Calculated properties

4H-SiC [P63mc], B on C's site next to P on Si's site, 4H polytype, charge 0, C3v symmetry, atom: the defect's B, with 1 P and 3 Si as neighbours by r2SCAN => highest single-atom vibrational wavenumber with all other atoms frozen 820 1/cm, Einstein wavenumber along the intermediate principal axis (all other atoms fixed) 793 1/cm, lowest principal Einstein frequency of the atom with the rest of the lattice held fixed 790 1/cm
BN [F-43m], C on B's site next to O on N's site, charge +1, C3v symmetry, atom: the defect's C, with 3 N as neighbours by RPBE at r2SCAN's lattice => highest single-atom vibrational wavenumber with all other atoms frozen 1019 1/cm